Simulation summary

a-InGaZnO$_4$ (low density, 4.75 g/cc), Ga atom (bonded to 3 O; to 4 O without the defect; 1.74 Å from the defect) at an O vacancy (charge 0; the missing O was bonded to 2 In and 1 Ga; nearest metals In at 1.7 Å, Ga at 1.7 Å, In at 1.8 Å, Zn at 3.4 Å and In at 3.8 Å); HSE06 on r2SCAN geometries (remark: such values missed their lab check; a learned potential made the glass); quadrupole coupling C_Q of ⁷¹Ga: 22.3 MHz